Within HSE06, Ta₂MoFe (P4/mmm, no. 123) (remark: doubtful: it includes the strain energy of another functional's geometry) is found to have a ΔEf of -0.03 eV per atom.
Ba₂ZrTiO₆ (P4mm, no. 99) (SL with (m, n) = (1, 1)) was studied in rigid-ion Morse (force field) (remark: doubtful), where its volume equals 13.8 A^3/atom.
ZrNiAuSi₂ (I4̄m2, no. 119) was studied in r²SCAN-L, where its N(E) within ~0.4 eV of EF equals 0.382 states/eV per atom.
Within r2SCAN, PdAg₂Au₂ (Pmmn, no. 59) (SL with (m, n) = (2, 2)) is found to have a ΔEf of -0.09 eV per atom.
Fe₄Ti₂SiGe (P4/mmm, no. 123) (SL with (m, n) = (3, 3)) was studied in LC-ωPBE (remark: doubtful: differences from other cells or methods may come from unequal k-meshes, smearings or other settings), where its calculated band-gap energy equals 6.36 eV.
TaCoNiSi₃ (R3m, no. 160) was studied in PBEsol, where its N(E) within ~0.4 eV of EF equals 0.268 states/eV per atom.
Within r2SCAN, Ti₂TaNbC₃ (P2₁/m, no. 11) (SL with (m, n) = (2, 2)) is found to have an average distance from Nb to its 4 nearest neighbors of 2.173 Å and an average distance from Ta to its 4 nearest neighbors of 2.165 Å.
La2Ni2SnSiN2 (P21/m) (2 + 2 superlattice) was studied in PBEsol, where its volume equals 16.3 A^3/atom.